At the rVV10 level, Mo3S3Se2Te in Cm (-1.5% biaxial strain in the (001) plane) (remark: without LO-TO splitting) shows a highest Γ-point phonon frequency of 406 cm^-1.

According to PET-MAD-S 1.6 (machine-learned potential), tetragonal InSc$_2$Hf in P4/mmm, tetragonal (remark: doubtful: it relaxed to a cell whose proportions differ from the given one's by over 8%; without LO-TO splitting) has a highest Γ-point phonon frequency of 189 cm^-1.

According to rev-vdW-DF2, cubic CuZnGe in F$\bar{4}$3m, cubic (on the lattice of AuZnGe) (remark: without LO-TO splitting) has a highest Γ-point phonon frequency of 121 cm^-1.

According to r2SCAN meta-GGA, tetragonal AgCu$_2$SbTe$_4$ in I$\bar{4}$2m, tetragonal (remark: without LO-TO splitting) has a highest Γ-point phonon frequency of 172 cm^-1.